Simulation summary

formula; symmetry; system; functional; remark; result
FeCo3; Pmmm; uniaxial [010] strain of +1%; DFT (PBEsol); -; "a-axis length 2.458 Å; cell length b 3.509 Å; unit-cell parameter c 4.917 Å; mass density 9.109 g/cm^3; mean nearest-neighbour (NN) spacing 2.437 Å; min. Fe–1NN distance 2.458 Å"
AlZrCN; P4/mmm; (001) in-plane biaxial strain of +1.5%; DFT (PBEsol); -; "density of states within about 0.2 eV of the Fermi energy 0.251 states/eV per atom; ΔE vs. the undeformed cell 7.558 meV/atom; average in-plane stress (tensile positive) 7.236 GPa"
AlNbAs2Cl2; P2/m; P = 4 GPa; r2SCAN+D3(BJ); -; "largest Al–ligand distance in the first coordination shell 2.539 Å; volumetric strain -8.564 %"
MgHgSeTe; Pmm2; -; DFT-LDA; -; theoretical minimum direct band gap 0.576 eV
SrBaZr2O6; P4/mmm; -; HSE06@PBE; -; theoretical electronic band gap 5.13 eV
Hf2NbTiO8; I-42m; -; MACE-MPA-0+D3(BJ) (machine-learned potential); -; formation energy from the elements -3.32 eV per atom
Ga6AsN5; P31m; -; DFT (PBE); -; "a-axis length 5.816 Å; unit-cell parameter c 5.460 Å; mass density 5.848 g/cm^3; mean nearest-neighbour (NN) spacing 2.016 Å; min. N–1NN distance 1.956 Å; largest N–ligand distance in the first coordination shell 2.069 Å"
Mo2S2SeTe; P3m1; +3% biaxial strain in the (0001) plane, other dimensions held; HSE06@PBE; -; theoretical minimum direct band gap 1.500 eV
Co3Au5; P4mm; -; DFT (PBE); -; volume per atom 15.4 Å³/atom
Sn2SbS2Br3; Cmc21; -; rev-vdW-DF2; -; formation energy from the elements -0.71 eV per atom
HfV4Si3; I4/mcm; -; DFT (r2SCAN); -; density of states within about 0.4 eV of the Fermi energy 0.749 states/eV per atom
CrMnPGe; P3m1; -; DFT (PBEsol); not the ground state; "mass density 7.085 g/cm^3; mean nearest-neighbour (NN) spacing 2.307 Å; a-axis length 2.933 Å; unit-cell parameter c 6.621 Å; average of the 6 shortest interatomic distances from the Ge site 2.486 Å"